Simulation summary

- α-vanadia (space group Pmmn): PBEsol+DMFT maximum long-time d-shell magnetic moment in the paramagnetic phase 0.054 Bohr magnetons, largest instantaneous d-shell moment m$_{inst}$ 1.463 Bohr magnetons